DFT results

Ta2Pd9Al (P4/mmm, No. 123) / r2SCAN / stiffness coefficient c11: 289 GPa / stiffness coefficient c12: 173 GPa / stiffness coefficient c13: 166 GPa / stiffness coefficient c33: 283 GPa / stiffness coefficient c44: 102 GPa / stiffness coefficient c66: 108 GPa
MgSc3Zr2N6 (C2/m, No. 12) / r2SCAN / stiffness coefficient c46: 2.0 GPa
TlCl (Pm-3m) / r2SCAN+rVV10 / stiffness coefficient c11: 51.1 GPa / stiffness coefficient c12: 22.4 GPa / stiffness coefficient c44: 12.6 GPa [experiment: C11 40.1 GPa (single crystal), C12 15.3 GPa (single crystal), C44 7.6 GPa (single crystal)]
rubidium hexafluoroantimonate (RbSbF6) (R-3, No. 148) / r2SCAN / stiffness coefficient c15: -0.4 GPa
CaLaMgNbO6 (Cm, No. 8) / r2SCAN / stiffness coefficient c44: 68.5 GPa / stiffness coefficient c55: 83.9 GPa / stiffness coefficient c66: 73.6 GPa / stiffness coefficient c15: -19.7 GPa / stiffness coefficient c25: -7.0 GPa / stiffness coefficient c35: -18.9 GPa
BaLa2S4 (Pnma, No. 62) / r2SCAN+rVV10 / stiffness coefficient c11: 75.2 GPa / stiffness coefficient c12: 38.8 GPa / stiffness coefficient c13: 30.7 GPa / stiffness coefficient c22: 109 GPa / stiffness coefficient c23: 48.7 GPa / stiffness coefficient c33: 88.5 GPa
Na3As (P63/mmc) / r2SCAN / stiffness coefficient c11: 51.7 GPa / stiffness coefficient c12: 18.8 GPa / stiffness coefficient c13: 5.7 GPa / stiffness coefficient c33: 59.8 GPa / stiffness coefficient c44: 11.2 GPa
Zn2Fe(PO4)2 (P-1, No. 2) / r2SCAN+U / stiffness coefficient c44: 31.4 GPa / stiffness coefficient c55: 18.3 GPa / stiffness coefficient c66: 31.8 GPa / stiffness coefficient c14: 7.9 GPa / stiffness coefficient c15: 7.8 GPa / stiffness coefficient c16: 0.3 GPa
LaFeCoSi2 (I-4m2, No. 119) / r2SCAN / stiffness coefficient c11: 201 GPa / stiffness coefficient c12: 26.1 GPa / stiffness coefficient c13: 61.1 GPa / stiffness coefficient c33: 129 GPa / stiffness coefficient c44: 97.9 GPa / stiffness coefficient c66: 87.0 GPa
monoclinic GeP (C2/m) / r2SCAN+rVV10 / stiffness coefficient c11: 45.2 GPa / stiffness coefficient c12: 32.3 GPa / stiffness coefficient c13: 17.0 GPa / stiffness coefficient c22: 162 GPa / stiffness coefficient c23: 14.5 GPa / stiffness coefficient c33: 111 GPa
Zr4SiC2 (Cmcm) / r2SCAN / stiffness coefficient c44: 105 GPa / stiffness coefficient c55: 122 GPa / stiffness coefficient c66: 143 GPa
Ca2CuSi (P21/m, No. 11) / r2SCAN / stiffness coefficient c44: 30.1 GPa / stiffness coefficient c55: 23.2 GPa / stiffness coefficient c66: 27.8 GPa / stiffness coefficient c15: 11.1 GPa / stiffness coefficient c25: -0.6 GPa / stiffness coefficient c35: -5.8 GPa